Calculated properties

Compound & Symmetry & Case & Method & Remark & Result \\
\hline
3C-SiC & F-43m & B on C's site next to B on C's site, in its lowest form at each charge & HSE06 & not checked against measurements & (+1/0) charge transition level above the VBM at -1.5% hydrostatic volume change 0.089 eV; (+1/0) charge transition level above the VBM at +1.5% hydrostatic volume change 0.090 eV; ε(+1/0) − E$_{VBM}$ for the lowest-energy orientation under [110] uniaxial stress at +1% strain 0.078 eV \\
monoclinic HfO$_{2}$ & #14 & $\mathrm{Ti_{Hf}}$–$\mathrm{N_{i}}$ pair, lowest-energy configuration for each charge state & HSE06 & not checked against measurements & (+1/-1) charge transition level above the VBM at -1.5% hydrostatic volume change 2.731 eV; (+1/-1) charge transition level above the VBM at +1.5% hydrostatic volume change 2.619 eV; defect level E(+1/-1) − E$_{v}$, (001) biaxial strain of -2% 2.636 eV; defect level E(+1/-1) − E$_{v}$, (001) biaxial strain of +2% 2.723 eV; ε(+1/-1) − E$_{VBM}$ under [100] uniaxial stress at -1% strain 2.712 eV; ε(+1/-1) − E$_{VBM}$ under [100] uniaxial stress at +1% strain 2.621 eV \\
AlN & - & point defect $\mathrm{Ca_{Al}}$, lowest-energy configuration for each charge state & HSE06 & not checked against measurements & (+1/0) charge transition level above the VBM at -1.5% hydrostatic volume change 0.471 eV; (+1/0) charge transition level above the VBM at +1.5% hydrostatic volume change 0.480 eV; defect level E(+1/0) − E$_{v}$, (001) biaxial strain of -2% 0.668 eV; defect level E(+1/0) − E$_{v}$, (001) biaxial strain of +2% 0.289 eV; ε(+1/0) − E$_{VBM}$ for the lowest-energy orientation under [100] uniaxial stress at -1% strain 0.515 eV; ε(+1/0) − E$_{VBM}$ for the lowest-energy orientation under [100] uniaxial stress at +1% strain 0.440 eV \\